Calculated properties

Crystal	Symmetry	Method	Calculated band gap [eV]	experiment
AuSbI3Br	P21, #4	r2SCAN	1.69	-
SrIrP	P213, #198	HSE06	0.00	-
InAlS3	Cc, #9	HSE06+D3	2.79	-
InF3 (indium trifluoride)	R-3c, #167	HSE06	6.32	band gap = 8.2 eV